DFT results

Task: estimate the HISS result for the (010) GaAlAsSb surface in Pmm2 (6.3 Å film) (remark: doubtful: it includes the strain energy of another functional's geometry).
Answer: E_surf 0.7 J/m²

Task: estimate the HSE06 result for Sn replacing Ga (Sn(Ga)) (10-fold site) in La3Ga3Al8 in Immm (1 in 9).
Answer: substitutional energy 0.4 eV